A sheet of MoSTe (R3m) (1 layer) was studied in rev-vdW-DF2 (remark: doubtful), where its E$_{vac}$ − E$_{CBM}$ equals 4.98 eV. Within LDA, an atomically thin sheet of SSeSn (P3m1) (2 layers) is found to have an E$_{vac}$ − E$_{CBM}$ of 5.67 eV. The (010) facet of ordered In$_{0.2}$Ga$_{0.8}$P (Cm) (3.9 Å film) was studied in HSE06@PBE, where its E$_{vac}$ − E$_{CBM}$ equals 3.43 eV. The (11$\bar{2}$0) facet of AgInTe$_2$ (R$\bar{3}$m) (4.2 Å film) was studied in optB88-vdW, where its E$_{vac}$ − E$_{CBM}$ equals 3.68 eV. The (010) facet of M'-type O$_4$TaY (16.3 Å film) was studied in GGA-PBEsol, where its E$_{vac}$ − E$_{CBM}$ equals 3.52 eV. Within GGA-PBE, the (001) facet of tetragonal GeO$_2$ (8.7 Å film) is found to have an E$_{vac}$ − E$_{CBM}$ of 6.55 eV. Within LDA, a sheet of Al5GaSe6 (remark: doubtful) is found to have an E$_{vac}$ − E$_{CBM}$ of 3.98 eV. A sheet of SnPt2Se6 was studied in GGA-PBEsol, where its E$_{vac}$ − E$_{CBM}$ equals 4.43 eV.